r2SCAN gives HgZn₄S₂Te₃ [R3m, no. 160] (+0.5% isotropic strain within the (0001) plane) a strain normal to the (0001) plane of -0.324 %. r2SCAN+rVV10 predicts that Nb₂SSeTe₂ [P3m1, no. 156] (+0.5% isotropic strain within the (0001) plane) has a strain normal to the (0001) plane of -0.214 %. r2SCAN gives Cd₆ZnS₂Se₅ [R3m, no. 160] (-2.4% isotropic strain within the (0001) plane) a strain normal to the (0001) plane of 2.070 %. r2SCAN+D3(BJ) predicts that TaSn2SSe5 [P3m1] (-0.75% biaxial strain in the (0001) plane) has a strain normal to the (0001) plane of 0.505 %.